Computed values

According to HSE06, the (110) facet of ScPtAgZn (space group F4̄3m) (thickness t = 11.3 Å) has a work function of 4.06 eV.
According to LDA, the (100) facet of VP (space group I4₁md) (thickness t = 14.1 Å) has a work function of 4.92 eV.
According to LDA, the (001) surface of TiNb2Mo6 (space group P-1) (15.1 Å film) has a work function of 3.83 eV.
At the PBEsol level, the (112̄0) facet of TaCrB₄ (space group P6/mmm) (thickness t = 9.2 Å) shows a work function of 5.12 eV.
At the r2SCAN level, the (112̄0) facet of Pd₂NiSn₄ (space group R3̄m) (thickness t = 10.5 Å) shows a work function of 4.55 eV.
According to MGGAC, the (110) facet of Fe₂AlSi (space group P4/mmm) (thickness t = 11.8 Å) has a work function of 4.64 eV.
According to vdW-DF-C09, the (110) facet of Fe₂CoPd₃ (space group P4/mmm) (thickness t = 5.6 Å) has a work function of 4.58 eV.
At the r2SCAN level, the (101) facet of Hf₅NbFe₄ (space group P4/mmm) (thickness t = 12.2 Å) shows a work function of 3.92 eV.